Simulation summary

Q: What does DFT (r2SCAN) give for Ni substituting for Pd (site 1 of 5) in AgCrPd14 [P4/mmm, tetragonal] (1-in-28 replacement) (remark: doubtful)?
A: The net spin magnetic moment per cell is 5.761 μB.

Task: estimate the optB88-vdW result for Bi substituting for Te in Cs2TeI4 [I4/mmm] (1 in 4).
Answer: net spin magnetic moment per cell 1 μB and maximum local spin moment 0.788 μB

Q: What does DFT (r2SCAN) give for W substituting for Ti in baddeleyite-type titania [P2_1/c, monoclinic] (1-in-8 replacement)?
A: The net spin magnetic moment per cell is 2 μB.

Task: estimate the PBEsol+D3 result for Sn substituting for Al in SrAl2Se4 [Cccm] (1 in 16).
Answer: net spin magnetic moment per cell 1 μB and maximum local spin moment 0.147 μB

Task: estimate the DFT (PBEsol) result for Hf substituting for Ta in TaO2F (tantalum dioxyfluoride) [Imma, orthorhombic] (1-in-8 replacement) (remark: doubtful).
Answer: net spin magnetic moment per cell 0.333 μB and maximum local spin moment 0.032 μB

Task: estimate the r2SCAN+D4 result for Cu substituting for Cd in CdMg2Te4Zn [Amm2, orthorhombic] (1-in-4 replacement).
Answer: net spin magnetic moment per cell 0.901 μB and maximum local spin moment 0.225 μB

Q: What does TM give for a neutral Ba monovacancy in BaMgO8S2 [R-3, rhombohedral] (calculated in a cell of 48 atoms)?
A: The net spin magnetic moment per cell is 2 μB and the maximum local spin moment is 0.110 μB.

Task: estimate the HLE16 result for the neutral H interstitial in Ba2O6SnTi [Fm-3m, cubic] (calculated in a cell of 40 atoms).
Answer: net spin magnetic moment per cell 0.960 μB and maximum local spin moment 0.774 μB

Q: What does r2SCAN+rVV10 give for a neutral Mo monovacancy in MoS4Se2Te2W3 [P3m1, trigonal] (calculated in a cell of 48 atoms) (remark: doubtful: the moment doesn't fit the electron count, so bands are partly filled on this k-mesh)?
A: The net spin magnetic moment per cell is 3.001 μB and the maximum local spin moment is 0.265 μB.

Task: estimate the DFT (PBEsol) result for In substituting for Hf in HfMgO6Sc2 [R3, rhombohedral] (1-in-4 replacement).
Answer: net spin magnetic moment per cell 0.999 μB and maximum local spin moment 0.098 μB

Q: What does hybrid DFT (HSE06) give for C substituting for N (site 6 of 8) in AlB5Ga2N8 [R3m, rhombohedral] (dopant: C, 3.12%) (remark: doubtful)?
A: The net spin magnetic moment per cell is 1 μB.

Task: estimate the DFT (r2SCAN) result for Fe substituting for Mo in Hf2MoO6 [P-1, triclinic] (1-in-4 replacement).
Answer: net spin magnetic moment per cell 8.012 μB and maximum local spin moment 3.714 μB

Q: What does DFT (r2SCAN) give for Sn substituting for Fe in FeSO4F [C2/c] (1 in 4) (remark: not the ground state)?
A: The net spin magnetic moment per cell is 14 μB and the maximum local spin moment is 3.994 μB.

Q: What does DFT (PBEsol) give for the neutral H interstitial in monoclinic tin(II) fluoride (calculated in a cell of 48 atoms)?
A: The net spin magnetic moment per cell is 1 μB and the maximum local spin moment is 0.109 μB.

Q: What does PBEsol+SOC give for Sb substituting for S (5-fold site) in S3SnSr [Cmcm, orthorhombic] (1-in-18 replacement) (remark: doubtful: the moment doesn't fit the electron count, so bands are partly filled on this k-mesh)?
A: The net spin magnetic moment per cell is 0.810 μB, the maximum local spin moment is 0.213 μB and the max. abs. orbital moment on a single atom is 0.028 μB.

Q: What does hybrid DFT (HSE06) give for Ru substituting for Fe in Fe2PtNiN [P4/mmm] (1 in 12)?
A: The net spin magnetic moment per cell is 38.15 μB and the maximum local spin moment is 3.322 μB.

Q: What does r2SCAN+D3(BJ) give for Te substituting for Nb in ilmenite-type LN (1-in-8 replacement)?
A: The net spin magnetic moment per cell is 1 μB and the maximum local spin moment is 0.141 μB.

Q: What does DFT (r2SCAN) give for Li substituting for Cu (site 1 of 3) in γ-copper(II) molybdate (1-in-6 replacement)?
A: The net spin magnetic moment per cell is 4 μB and the maximum local spin moment is 0.696 μB.

Q: What does TASK give for Sn substituting for V (site 2 of 2) in HfV2MoO10 [Pmn21] (1 in 4)?
A: The net spin magnetic moment per cell is 1 μB and the maximum local spin moment is 0.560 μB.

Task: estimate the r2SCAN+D3(BJ) result for Au substituting for S (site 1 of 3) in HfS3 [P21/m] (1 in 24) (remark: doubtful).
Answer: net spin magnetic moment per cell 0.333 μB and maximum local spin moment 0.131 μB

Q: What does GAM give for a neutral Cu interstitial in KBaVF6 [P3m1] (27-atom cell)?
A: The net spin magnetic moment per cell is 7 μB and the maximum local spin moment is 2.318 μB.

Q: What does DFT (r2SCAN) give for Nb substituting for Ga in delafossite copper gallium oxide (dopant: Nb, 14.3%) (remark: doubtful)?
A: The net spin magnetic moment per cell is 1.925 μB.

Q: What does PBEsol+SOC give for Co substituting for Li in LiMgH3 [R-3] (1 in 8)?
A: The net spin magnetic moment per cell is 1.999 μB, the maximum local spin moment is 1.578 μB and the max. abs. orbital moment on a single atom is 0.089 μB.

Q: What does N12 give for N substituting for C in Al2CO [P-4m2] (1 in 8) (remark: doubtful)?
A: The net spin magnetic moment per cell is 0.333 μB and the maximum local spin moment is 0.004 μB.

Task: estimate the DFT (PBEsol) result for Ge substituting for As in Al2AsP [P-4m2, tetragonal] (1-in-8 replacement) (remark: doubtful).
Answer: net spin magnetic moment per cell 0.330 μB and maximum local spin moment 0.078 μB

Q: What does hybrid DFT (HSE06) give for Sb substituting for S in rock-salt lead(II) sulfide (dopant: Sb, 12.5%) (remark: doubtful)?
A: The net spin magnetic moment per cell is 0.000 μB and the maximum local spin moment is 0.000 μB.

Task: estimate the DFT (r2SCAN) result for Pd substituting for Ru in CoCu2Ru [P4/mmm, tetragonal] (1-in-9 replacement) (remark: doubtful).
Answer: net spin magnetic moment per cell 26.47 μB

Q: What does r2SCAN+D4 give for a neutral Na interstitial in CuF6NaSr [P312, trigonal] (calculated in a cell of 27 atoms)?
A: The net spin magnetic moment per cell is 5 μB and the maximum local spin moment is 1.218 μB.

Q: What does DFT (PBEsol) give for Na substituting for Sr in SrY2O4 [Cmcm] (25% Na)?
A: The net spin magnetic moment per cell is 0.998 μB and the maximum local spin moment is 0.111 μB.

Q: What does DFT (r2SCAN) give for a neutral Cd-on-Te antisite (site 1 of 2) in Cd6SSe2Te3 [P-4m2] (24-atom cell)?
A: The net spin magnetic moment per cell is 0.000 μB and the maximum local spin moment is 0.000 μB.

Task: estimate the r2SCAN+D3(BJ) result for the neutral Cu interstitial in VCl3 (vanadium(III) chloride) [P-31m, trigonal] (calculated in a cell of 24 atoms).
Answer: net spin magnetic moment per cell 13 μB and maximum local spin moment 1.957 μB

Task: estimate the DFT (r2SCAN) result for Mo substituting for Ru in AlCuRu [F-43m, cubic] (dopant: Mo, 25%).
Answer: net spin magnetic moment per cell 2 μB and maximum local spin moment 0.718 μB